First-principles data

An In atom (bonded to 6 O; 3.66 Å from the defect) at an O vacancy (charge +2; the missing O was bonded to 4 In; nearest metals In at 2.3 Å, In at 2.3 Å, In at 2.3 Å, In at 2.5 Å and In at 3.3 Å) in a-InZnO (In:Zn = 1:1) was studied in LAK on r2SCAN geometries (remark: such values missed their lab check, which had only other elements; a learned potential made the glass; the structure isn't a minimum in HSE06; includes a lasting rearrangement of the glass), where its ¹¹⁵In NQCC (C_Q) equals -142 MHz.
An In atom (bonded to 4 O; to 5 O without the defect; 3.93 Å from the defect) at interstitial H (charge -1; as a hydroxyl; nearest metals Ga at 2.3 Å, Ga at 2.4 Å, Zn at 2.4 Å, In at 2.6 Å and Zn at 2.7 Å) in glassy InGaZnO₄ was studied in HSE06 on r2SCAN geometries (remark: such values missed their lab check, which had only other elements; a learned potential made the glass; it may ionize in a larger cell; metals trap two of the electrons, and in HSE06 such forms are almost never as stable as charge +1; includes a lasting rearrangement of the glass; the sign means little, as η is near 1), where its ¹¹⁵In NQCC (C_Q) equals -45 MHz.
Within LAK on r2SCAN geometries, an In atom (bonded to 5 O; to 6 O without the defect; 2.31 Å from the defect) at an O vacancy holding one H (charge +1; as H on metal; the missing O was bonded to 3 In and 1 Ga; nearest metals In at 2.0 Å, In at 2.2 Å, In at 2.3 Å, Ga at 2.8 Å and Zn at 3.2 Å) in amorphous indium gallium zinc oxide with an atomic ratio of In:Ga:Zn = 3:1:2 (remark: such values missed their lab check, which had only other elements; a learned potential made the glass) is found to have a ¹¹⁵In NQCC (C_Q) of -152 MHz.
An In atom (bonded to 5 O; to 6 O without the defect; 2.40 Å from the defect) at interstitial H (charge +1; as a hydroxyl; nearest metals In at 2.4 Å, Ga at 2.7 Å, In at 2.7 Å, In at 2.8 Å and In at 2.9 Å) in a-InGaO (In:Ga = 3:1) was studied in LAK on r2SCAN geometries (remark: such values missed their lab check, which had only other elements; a learned potential made the glass), where its ¹¹⁵In NQCC (C_Q) equals -169 MHz.
An In atom (with a share of the trapped electrons; neighbours O at 2.08, 2.19, 2.29, 2.49 and 2.51 Å; nearest metal Ga at 2.62 Å; 2.97 Å from the defect) at interstitial H (charge -1; as a hydroxyl; nearest metals In at 2.8 Å, In at 2.8 Å, In at 2.9 Å, In at 3.0 Å and In at 3.1 Å) in amorphous indium gallium zinc oxide with an atomic ratio of In:Ga:Zn = 2:1:1 was studied in r2SCAN (remark: such values missed their lab check, which had only other elements; a learned potential made the glass; it may ionize in a larger cell; metals trap two of the electrons, and in HSE06 such forms are almost never as stable as charge +1; includes a lasting rearrangement of the glass), where its ¹¹⁵In NQCC (C_Q) equals -380 MHz and its quadrupolar asymmetry parameter η_Q equals 0.22.
An In atom (bonded to 5 O; 3.11 Å from the defect) at interstitial H (charge +1; as a hydroxyl; nearest metals Zn at 2.4 Å, In at 2.6 Å, Ga at 2.7 Å, In at 3.1 Å and In at 3.1 Å) in amorphous indium gallium zinc oxide with an atomic ratio of In:Ga:Zn = 3:1:1 was studied in r2SCAN (remark: such values missed their lab check, which had only other elements; a learned potential made the glass), where its ¹¹⁵In NQCC (C_Q) equals 283 MHz and its quadrupolar asymmetry parameter η_Q equals 0.79.
Within HSE06 on r2SCAN geometries, an In atom (bonded to 5 O; 3.23 Å from the defect) at interstitial H (charge -1; as a hydroxyl; nearest metals In at 2.6 Å, In at 2.6 Å, In at 2.8 Å, Zn at 3.1 Å and In at 3.2 Å) in amorphous indium gallium zinc oxide with an atomic ratio of In:Ga:Zn = 2:2:1 (remark: such values missed their lab check, which had only other elements; a learned potential made the glass; metals trap two of the electrons, and in HSE06 such forms are almost never as stable as charge +1; includes a lasting rearrangement of the glass) is found to have a ¹¹⁵In NQCC (C_Q) of -221 MHz.
An In atom (neighbours O at 2.02, 2.16, 2.19, 2.21 and 2.25 Å; nearest metal Ga at 2.96 Å; 2.54 Å from the defect) at an O vacancy (charge +2; the missing O was bonded to 3 In and 1 Ga; nearest metals In at 2.1 Å, In at 2.5 Å, In at 2.5 Å, Ga at 2.8 Å and Ga at 3.7 Å) in amorphous indium gallium zinc oxide with an atomic ratio of In:Ga:Zn = 3:2:1 was studied in LAK on r2SCAN geometries (remark: such values missed their lab check, which had only other elements; a learned potential made the glass), where its ¹¹⁵In NQCC (C_Q) equals -325 MHz and its quadrupolar asymmetry parameter η_Q equals 0.31.
An In atom (bonded to 6 O at 2.14 to 2.30 Å) in glassy In₂O₃ (defect-free, quenched sample 1) was studied in LAK on r2SCAN geometries (remark: such values missed their lab check, which had only other elements; a learned potential made the glass), where its ¹¹⁵In NQCC (C_Q) equals -167 MHz.
Within r2SCAN, an In atom (bonded to 5 O; 3.86 Å from the defect) at an O vacancy holding two H (charge +2; as one H on metal and a hydroxyl; the missing O was bonded to 3 In; nearest metals In at 2.1 Å, In at 2.5 Å, Zn at 2.8 Å, In at 2.9 Å and Zn at 3.4 Å) in amorphous indium gallium zinc oxide with an atomic ratio of In:Ga:Zn = 4:2:3 (remark: such values missed their lab check, which had only other elements; a learned potential made the glass) is found to have a ¹¹⁵In NQCC (C_Q) of 164 MHz and a quadrupolar asymmetry parameter η_Q of 0.23.
Within LAK on r2SCAN geometries, an In atom (bonded to 6 O at 2.10 to 2.27 Å) in amorphous In-Ga-Zn oxide (In:Ga:Zn = 10:1:1) (defect-free, quenched sample 4) (remark: such values missed their lab check, which had only other elements; a learned potential made the glass) is found to have a ¹¹⁵In NQCC (C_Q) of 139 MHz.
An In atom (bonded to 4 O; to 6 O without the defect; 2.77 Å from the defect) at an O vacancy (charge +2; the missing O was bonded to 3 In and 1 Zn; nearest metals Zn at 2.1 Å, In at 2.5 Å, In at 2.8 Å, In at 2.9 Å and Zn at 3.2 Å) in amorphous indium gallium zinc oxide with an atomic ratio of In:Ga:Zn = 5:1:3 was studied in LAK on r2SCAN geometries (remark: such values missed their lab check, which had only other elements; a learned potential made the glass; includes a lasting rearrangement of the glass), where its ¹¹⁵In NQCC (C_Q) equals -288 MHz.